Calculated properties

According to r2SCAN+SOC, Ti2GaC [R-3m] has a formation energy from the elements of -0.9 eV atom⁻¹. At the DFT-LDA level, monoclinic CoGe2Zr2 [C2/m] (remark: doubtful: it includes the strain energy of another functional's geometry) shows a formation energy from the elements of -0.8 eV atom⁻¹. At the HSE06 hybrid DFT level, Ag2TeS [Cmc21] (remark: doubtful: it includes the strain energy of another functional's geometry) shows a formation energy from the elements of -0.1 eV atom⁻¹. According to r2SCAN meta-GGA, hexagonal NiP2Zr2 [P63/mmc] has a formation energy from the elements of -1.4 eV atom⁻¹. At the SevenNet-l3i5 (machine-learned potential) level, monoclinic Cd3Pb4SSe4Te2 [Cm] shows a formation energy from the elements of -0.5 eV atom⁻¹. At the DFT (PBEsol) level, Ca2Ir4InGe3 [P-4m2] shows a formation energy from the elements of -0.5 eV atom⁻¹. At the DFT (PBEsol) level, orthorhombic ordered Na0.125Li0.875O [Imm2] shows a formation energy from the elements of -1.4 eV atom⁻¹. According to MACE-MPA-0 (machine-learned potential), cubic Ba3O12Ta4 [Im-3m] has a formation energy from the elements of -3.1 eV atom⁻¹. According to r2SCAN+rVV10, tetragonal Co5Ga4Mg [P4/mmm] (remark: doubtful: it includes the strain energy of another functional's geometry) has a formation energy from the elements of -0.1 eV atom⁻¹. At the DFT (PBEsol) level, rhombohedral N2V3 [R-3c] shows a formation energy from the elements of -1.2 eV atom⁻¹. According to PET-OMat-S (machine-learned potential), Cd4ZnS5 [I-4] has a formation energy from the elements of -0.7 eV atom⁻¹. According to DFT (PBEsol), trigonal AgBi8Cu3Pt4 [P-3m1] has a formation energy from the elements of -0.1 eV atom⁻¹. According to vdW-DF3-opt2, tetragonal Al2MoRu3 [P4/mmm] (remark: doubtful: it includes the strain energy of another functional's geometry) has a formation energy from the elements of -0.4 eV atom⁻¹. According to vdW-DF3-opt2, orthorhombic ordered SrYCuSe0.5S0.5Te2 [Amm2] (remark: doubtful: it includes the strain energy of another functional's geometry) has a formation energy from the elements of -1.4 eV atom⁻¹. According to r2SCAN+D3(BJ), orthorhombic Ag2InMg8 [Imm2] has a formation energy from the elements of -0.1 eV atom⁻¹. According to r2SCAN meta-GGA, cubic AuCuSn [F-43m] has a formation energy from the elements of 0.0 eV atom⁻¹. At the r2SCAN meta-GGA level, La3Al4Ge2 [C2/m] (remark: doubtful: it includes the strain energy of another functional's geometry) shows a formation energy from the elements of -0.7 eV atom⁻¹. According to r2SCAN meta-GGA, corundum-type Mg4Ta2O9 [P-3c1] has a formation energy from the elements of -3.1 eV atom⁻¹. At the rVV10 level, monoclinic Hf4Se9SnTe [Cm] shows a formation energy from the elements of -1.0 eV atom⁻¹. At the r2SCAN+rVV10 level, trigonal CO2Zr6 [P-31m] (remark: doubtful: it includes the strain energy of another functional's geometry) shows a formation energy from the elements of -1.6 eV atom⁻¹. According to WC, rhombohedral Au3Na2RbSb2 [R-3m] (remark: doubtful: it includes the strain energy of another functional's geometry) has a formation energy from the elements of -0.4 eV atom⁻¹. According to SOGGA11, Y2Pd6Si [R-3m] (remark: doubtful: it includes the strain energy of another functional's geometry) has a formation energy from the elements of -0.9 eV atom⁻¹. At the DFT-LDA level, tetragonal CN2Ti2V [I4/mmm] (remark: doubtful: it includes the strain energy of another functional's geometry) shows a formation energy from the elements of -1.7 eV atom⁻¹. According to BEEF-vdW, monoclinic Ga3GeTa4V4 [P2/m] (remark: doubtful: it includes the strain energy of another functional's geometry) has a formation energy from the elements of -0.2 eV atom⁻¹. At the PET-MAD-S 1.6 (machine-learned potential) level, an ultrathin sheet of monoclinic ordered PtS0.5Se1.5 [Pm] (1L) (remark: doubtful: it includes the strain energy of another functional's geometry) shows a formation energy from the elements of -0.4 eV atom⁻¹. At the MACE-MPA-0 (machine-learned potential) level, tetragonal HfNi5Sc4 [P4/mmm] shows a formation energy from the elements of -0.5 eV atom⁻¹. According to vdW-DF3-opt1, orthorhombic RhTi3 [Cmcm] (remark: doubtful: it includes the strain energy of another functional's geometry) has a formation energy from the elements of -0.5 eV atom⁻¹. According to MS1, GeScGaTe4 [I-4] has a formation energy from the elements of -0.4 eV atom⁻¹. According to r2SCAN meta-GGA, an ultrathin sheet of ReSe4W has a formation energy from the elements of -0.4 eV atom⁻¹. At the MACE-MPA-0 (machine-learned potential) level, cubic BaGePd [P213] shows a formation energy from the elements of -0.7 eV atom⁻¹. At the DFT-LDA level, tetragonal Os2Si2Y [I4/mmm] (remark: doubtful: it includes the strain energy of another functional's geometry) shows a formation energy from the elements of -0.7 eV atom⁻¹. At the DFT (PBEsol) level, tetragonal Al3V2 [P4/m] shows a formation energy from the elements of -0.2 eV atom⁻¹.